DFT results

Crystal & Symmetry & Case & Theory & Remark & Substitution energy [eV] \\
\hline
hexagonal Cu$_{4}$SeTe$_{3}$ & #187 & arsenic on the tellurium site (site 1 of 2), 1/12 substitution & DFT (PBE) & doubtful: it includes the strain energy of another functional's geometry & 0.1 \\
Ga4TeSeS2 & P3m1 & Br substituting for Se, 1 in 4 & optB88-vdW & doubtful: it includes the strain energy of another functional's geometry & 0.7 \\
trigonal WMoSSe$_{3}$ & #156 & iodine on the selenium site (site 2 of 3), 1/12 substitution & DFT-LDA & doubtful: it includes the strain energy of another functional's geometry & 1.7 \\
tetragonal SrAl$_{4}$ & #139 & yttrium on the strontium site, 1/5 substitution & DFT (PBE) & - & 0.2 \\
tetragonal TiNbCuAl$_{5}$ & #123 & zirconium on the niobium site, 1/4 substitution & DFT (PBEsol) & - & -0.1 \\
cubic V$_{6}$SiAs & #200 & aluminum on the arsenic site, 1/4 substitution & PET-MAD-S 1.6 (machine-learned potential) & - & 1.5 \\
A15 Nb3Al & Pm-3n & Hf substituting for Nb, 1 in 24 & DFT (PBEsol) & - & 0.1 \\
cubic MnCoAlSi & #216 & bismuth on the silicon site, 1/8 substitution & WC & doubtful: it includes the strain energy of another functional's geometry & 4.6 \\
rhombohedral Al$_{5}$PAs$_{4}$ & #160 & germanium on the phosphorus site, 1/4 substitution & DFT (PBE) & - & 2.2 \\
Si5Ge3 & P-43m & Sb substituting for Si (next to 4 Si), 1 in 40 & PET-OMat-S (machine-learned potential) & - & 0.7 \\
Ga3AlO6 & Cm & Sc substituting for Ga (site 3 of 3), 1 in 9 & PET-OMAD-S+D3(BJ) (machine-learned potential) & - & -3.4 \\
tetragonal AlCu & #123 & silver on the copper site, (001)-oriented, in-plane biaxial strain of +1.5%, 1 of 16 sites doped & PET-OMat-S (machine-learned potential) & - & 0.6 \\
CuGaTe2 & R3m & Pb substituting for Cu, 1 in 7 & PET-OMat-S (machine-learned potential) & - & 0.8 \\
Sn4S7Se & Pm & As substituting for S (site 7 of 7), 1 in 14 & MACE-MPA-0+D3(BJ) (machine-learned potential) & - & 1.7 \\
trigonal WMoS$_{3}$Se & #156 & niobium on the tungsten site, 1/4 substitution & DFT (PBE) & doubtful: it includes the strain energy of another functional's geometry & -0.8 \\
monoclinic Sn$_{2}$Si$_{3}$C$_{4}$Ge & #8 & phosphorus on the carbon site (site 3 of 4), 1/12 substitution & r2SCAN meta-GGA & - & -0.5 \\
rhombohedral In$_{4}$P$_{2}$AsSb & #160 & magnesium on the indium site (next to 3 P and 1 Sb), 1/16 substitution & DFT (PBE) & - & -0.5 \\
trigonal HfSn$_{2}$S$_{5}$Se & #156 & tellurium on the selenium site, 1/4 substitution & r2SCAN meta-GGA & doubtful: it includes the strain energy of another functional's geometry & 0.8 \\
orthorhombic Sn$_{2}$S$_{3}$Se & #44 & arsenic on the selenium site, 1/4 substitution & DFT (PBEsol) & - & 1.5 \\
TiCoSi & P31m & As substituting for Si (next to 3 Co and 6 Ti), 1 in 9 & r2SCAN meta-GGA & doubtful & -0.3 \\
FeB-type titanium monosilicide & - & zirconium on the titanium site, 1/16 substitution & DFT (PBE) & - & -0.1 \\
RhAsI & P3m1 & Se substituting for As, 1 in 9 & PBE+D3(BJ) & - & -0.5 \\
orthorhombic Na$_{2}$Pt & #63 & gold on the platinum site, (10$\bar{1}$0)-oriented, in-plane biaxial strain of +1.5%, 1 of 8 sites doped & optB88-vdW & doubtful: it includes the strain energy of another functional's geometry & -0.7 \\
tetragonal Mg$_{3}$ZnO$_{4}$ & #123 & gallium on the zinc site, 1/4 substitution & DFT (PBE) & - & 1.1 \\